First-principles data

r2SCAN predicts that VFe<sub>9</sub>Co<sub>2</sub>Si<sub>4</sub> (Cmmm) has a relative change in magnetic moments Δm/m at ΔV/V = +1% of 2.36 %.

r²SCAN+U gives Mn<sub>3</sub>Ta<sub>2</sub>O<sub>8</sub> (C2/c) a maximum atomic magnetic moment μ<sub>max</sub> of 4.23 Bohr magnetons, a saturation magnetization of 0.00 T and a magnetic energy difference ΔE = E<sub>other</sub> − E<sub>FM</sub> (lowest-energy other order) of -29 meV per magnetic atom.

r2SCAN gives HfZrO4 (P-4m2) an ε<sub>∞</sub> of 4.90, a lowest optical phonon frequency of 78 cm-1 and a frequency of the highest optical mode at the Γ point (LO–TO splitting included) of 735 cm-1.

r²SCAN+rVV10 gives WTe<sub>2</sub>I (Pmmn) a bulk modulus of 34 GPa.

r2SCAN predicts that Ir3PtGe4 (Pm) has an E<sub>f</sub> of -0.41 eV atom⁻¹.

strained cells' levels (r²SCAN, without spin-orbit coupling) gives Se2S (C2) an electron deformation potential of 3.7 eV.

r2SCAN predicts that ReAlGe (P4/nmm) has a calculated smallest direct gap of 1.04 eV and a calculated E<sub>g</sub> (with SOC) of 0.33 eV.

r2SCAN predicts that BaCdPbP<sub>2</sub> (R-3m) has a magnetic moment of 0.00 μB/atom.

r²SCAN, from the optical spectrum predicts that CaY2Te3 (Immm) has a ħω_p (Drude) of 4.41 eV.

r2SCAN predicts that Ti<sub>2</sub>Rh<sub>6</sub>B (Fm-3m) has an E<sub>f</sub> of -0.73 eV atom⁻¹.

r2SCAN predicts that Mn3Fe3Ge2 (P-6m2) has a density ρ of 7.60 g/cc, an energy relative to competing phases of 99 meV atom⁻¹, a cohesive energy E<sub>c</sub> of 3.96 eV atom⁻¹ and a DOS at the Fermi level of 0.56 per eV per atom.

r²SCAN+rVV10 gives the (102) surface of Ag2InGaTe4 (I-4) a γ<sub>surf</sub> of 0.43 J/m^2.

r2SCAN gives Cu<sub>3</sub>MgS<sub>8</sub> (R-3) a transparency bandwidth above the lowest plasmon energy of 0.00 eV, a hyperbolic window width ΔE of 0.00 eV, a C* (CIE L*C*h) of 21, a color coordinate L* of 45, an a* value of -6 and a yellowness (b*) of -20.

HSE06 gives ZnMnS2 (P-4m2) a calculated smallest direct gap of 3.60 eV.

HSE06 gives Ag<sub>2</sub>CuSbS<sub>4</sub> (I-42m) an atomic volume of 22.8 A^3/atom.

r2SCAN gives Ga<sub>4</sub>NbO<sub>8</sub> (C2/m) an E<sub>f</sub> of -2.23 eV atom⁻¹.

r²SCAN+rVV10 gives NaInAs2 (P-421m) an atomic volume of 25.7 A^3/atom.

HSE06 predicts that AgGaTeS (Pna2<sub>1</sub>) has a calculated smallest direct gap of 1.85 eV.

r2SCAN gives Li<sub>2</sub>Ni<sub>9</sub>Si<sub>3</sub>O<sub>16</sub> (Cm) a maximum atomic magnetic moment μ<sub>max</sub> of 1.67 Bohr magnetons, a saturation magnetization of 0.00 T and a magnetic energy difference ΔE = E<sub>other</sub> − E<sub>FM</sub> (lowest-energy other order) of -84 meV per magnetic atom.

derived from displacements and Berry phases for the dielectric response (r²SCAN) gives Bi13O20 (I23) a frequency of the softest polar mode of 39 cm-1.

r²SCAN+U, quasi-harmonic to first order gives Be<sub>2</sub>Fe<sub>2</sub>GeSiO<sub>8</sub> (R3) a mean linear thermal expansivity α (r2SCAN+U, T = 300 K) of 1.8 ppm/°C, a mean α<sub>L</sub> (r²SCAN+U, 300–1000 K) of 3.7 ppm/°C, a Grüneisen γ (r²SCAN+U, 300 K) of 0.32 and a r2SCAN+U thermal pressure coefficient at room temperature of 0.79 MPa/K.

PBEsol gives the (101) surface of PaSn4 (I4/m) a work function of 4.18 eV.

r²SCAN+rVV10 gives Mg2CdZnSe4 (I-42m) a bulk modulus of 55 GPa.

a learned potential, in random cells that it relaxed and DFT didn't predicts that BeAl<sub>4</sub> (I4/m) has an ordering energy from a machine-learning potential, with cells relaxed by the potential rather than by DFT of -2 meV atom⁻¹.